First-principles data

Calculations on the etch step (*N)3SiF + HF(g) + HF(g) → (*N)2SiF2 + *NH + HF(g) (HF breaking the Si-N back bond, with a second HF as the proton's relay) on a-Si3N4 surface at coverages of 4.3 nm⁻² for NH2 and 4.3 nm⁻² for NH (1.16 nm² slab cell, reaction at the Si with starting bonds of 1.61 Å to F and 1.74, 1.74 and 1.75 Å to N, of which the 1.74 Å one is cleaved) with HSE06-D3(BJ)//r2SCAN+rVV10 (remark: not checked against measurements; its edge-sharing tetrahedra may be unusually reactive; one patch of a glass that a learned potential made; one site of one small amorphous model; the surface is metastable, as it has a lower form) yield an overall reaction energy (isolated reactants to isolated products) of -1.06 eV, a final-state energy relative to the separated reactants (products still adsorbed) of -1.45 eV and an E_des of the gaseous product of 0.39 eV.
With r2SCAN+rVV10//rev-vdW-DF2, we obtain for the reaction IrO(EtCp)* → IrO* + (EtCp)* on Ir(100) (remark: this method puts whole depositions too far uphill; an adsorbate's ring lies on the surface, and has nearly left its metal) a reaction energy for separately adsorbed reactants and products of -1.43 eV.
Calculations on the reaction Ge-Se + HF → Ge-F + H-Se of one molecule with one Ge-Se bond in a-GeSe (average of 3 typical bonds) with r2SCAN+rVV10 (remark: this method missed its lab check on reaction energies; a learned potential made the glass; many such bonds gave no path; at some sites the attacked bond doesn't fully break) yield a reaction energy relative to the gas-phase molecule and the pristine glass (negative = exothermic) of 0.57 eV.
With PBE0-D3(BJ) on r2SCAN+rVV10 geometries, we obtain for the reaction Si-O + CH3OH → Si-OCH3 + H-O of one molecule with one Si-O bond in amorphous phosphosilicate with a 1:8 phosphorus-to-silicon atom ratio (represented by Si32P4O74) (for one representative 1.62 Å Si–O bond, attacked Si coordinated by 4 O, leaving O by 2 Si, Si–O–Si angle 131°) (remark: the same calculation in r2SCAN+rVV10 missed its lab check on reaction energies; the glass is a bond-switching model) a reaction energy relative to the gas-phase molecule and the pristine glass (negative = exothermic) of 0.67 eV.
With r2SCAN+rVV10//rev-vdW-DF2, we obtain for CF_ads → C_ads + F_ads on Ru(0001) (I precoverage = 5.9 nm⁻²) (slab area 1.02 × 10⁻¹⁴ cm² per cell) (remark: not checked against measurements) a reaction energy for separately adsorbed reactants and products of -0.27 eV.
With RPBE//rev-vdW-DF2, we obtain for Si3H8* → SiH3SiHSiH3* + H* over RuSi(110) in the CsCl structure type, Ru/Si-terminated, carrying 3.1 PF3/nm² (slab area 0.97 × 10⁻¹⁴ cm² per cell) (remark: not checked against measurements; an adsorbate has partly split; it may split as it lands; an adsorbed state may be short-lived) a reaction energy for separately adsorbed reactants and products of -0.04 eV.
Calculations on Br loss from MoBr2* to give MoBr* and Br* on the Si-terminated (10-11) facet of hexagonal-phase MoSi2 with r2SCAN+rVV10//rev-vdW-DF2 (remark: this method puts whole depositions too far uphill; the surface itself rearranges) yield a reaction energy for separately adsorbed reactants and products of -0.37 eV.
Calculations on the etch step *HfF4 + *O + HF(g) + HF(g) → *HfF4-F + *O-H + HF(g) (HF splitting its H-F bond over HfF4 and O, with a second HF as the proton's relay) on fluorinated monoclinic HfO2(-111), with 18.3 F per nm² (at a site where one Hf atom starts bonded to O at 1.96, O at 1.98, O at 2.22, F at 2.01, F at 2.05, F at 2.14, F at 2.34 Å, 1.31 nm² cell) with r2SCAN+rVV10 (remark: not checked against measurements; an adsorbed atom ends beneath the surface; other bonds change too; the surface is metastable, as it has a lower form) yield a most favorable ΔE_r among the sites examined, with reactants and products both at infinite separation of -0.16 eV.
With r2SCAN+rVV10//rev-vdW-DF2, we obtain for the reaction Rh(acac)(cod)* → Rh(cyclo[CH2CH2CHCHCH2CHCHCH])(acac)* + H* on Rh(211) (acac: acetylacetonate, cod: 1,5-cyclooctadiene) (remark: this method puts whole depositions too far uphill; an adsorbate's ring lies on the surface, and has nearly left its metal; the slab's lower magnetic state isn't used) a reaction energy for separately adsorbed reactants and products of -0.81 eV.
Calculations on the reaction C2H2* → 2 CH* on Al/Co-terminated CoAl(110) precovered with 4.4 AlCl per nm² (0.91 nm² cell) with RPBE//rev-vdW-DF2 (remark: not checked against measurements) yield a reaction energy for separately adsorbed reactants and products of 0.34 eV.
With HSE06-D3(BJ)//r2SCAN+rVV10, we obtain for the reaction CH3* + H* → CH4(g) (recombinative desorption) at two neighbouring top atoms (N-CH3 and N-H) on H-terminated InN(000-1) apart from the reaction site (H-covered to 0.75 monolayer, 1.30 nm² periodic surface cell) (remark: not checked against measurements) a reaction energy including product desorption of 3.85 eV.
Calculations on the surface reaction Co(tmeda)Cl2(a) + SiI3(a) → Co(tmeda)Cl(a) + SiClI3(a) on a slab of Co/Si-terminated CoSi2(110) (tmeda: tetramethylethylenediamine) with r2SCAN+rVV10//rev-vdW-DF2 (remark: this method puts whole depositions too far uphill) yield a reaction energy for separately adsorbed reactants and products of 0.55 eV.
With optB88-vdW//rev-vdW-DF2, we obtain for the reaction C2H5* → C2H4* + H* on Al-terminated Ni2Al3(10-11) (remark: not checked against measurements) a reaction energy for separately adsorbed reactants and products of -0.26 eV.
With rev-vdW-DF2, we obtain for the reaction Ta(NH3)I5* → Ta(NH2)(HI)I4* on N-terminated ε-TaN(10-11) (remark: this method puts whole depositions too far uphill) a reaction energy for separately adsorbed reactants and products of 1.38 eV.
Calculations on the reaction Si-O + HCl → Si-Cl + H-O of one molecule with one Si-O bond in borophosphosilicate glass (Si28B6P4O75, B:P:Si = 3:2:14) (for one representative 1.61 Å Si–O bond, attacked Si coordinated by 4 O, leaving O by 2 Si, Si–O–Si angle 147°) with r2SCAN on r2SCAN+rVV10 geometries (remark: the same calculation in r2SCAN+rVV10 missed its lab check on reaction energies; the glass is a bond-switching model) yield a reaction energy relative to the gas-phase molecule and the pristine glass (negative = exothermic) of 1.49 eV.
Calculations on the reaction NiCl2* → NiCl* + Cl* on Ni-terminated δ-Ni2Si(100) (axes b < a < c) precovered with 7.6 CH3 per nm² (1.05 nm² cell) with RPBE//rev-vdW-DF2 (remark: this method puts whole depositions too far uphill; the surface itself rearranges; the layer rearranges into a higher form than its reference, and a lower one may exist; the search may have missed a lower arrangement of the layer) yield a reaction energy for separately adsorbed reactants and products of -0.67 eV.